DFT results

Calculations on LiScSiO4 (Pnma) with r²SCAN yield an electron Frohlich coupling of 5.51 and a mean longitudinal polar phonon of 81 meV.
With r²SCAN, we obtain for zircon-type holmium vanadate an electron Frohlich coupling of 2.70, an electron polaron binding of 173 meV, an electron polaron mass of 2.1 m_e, a hole Frohlich coupling of 5.64 and a mean longitudinal polar phonon of 62 meV.
Calculations on Rb2CuTaS4 (Fddd) with r2SCAN+rVV10 and r2SCAN yield an electron Frohlich coupling of 5.44, an electron polaron binding of 101 meV and a mean longitudinal polar phonon of 18 meV.
With r2SCAN+rVV10 and r2SCAN, we obtain for Sr3SbP (Pnma) an electron Frohlich coupling of 1.16, an electron polaron binding of 21 meV, an electron polaron mass of 0.29 m_e, a hole Frohlich coupling of 1.94, a hole polaron binding of 37 meV and a hole polaron mass of 1.0 m_e.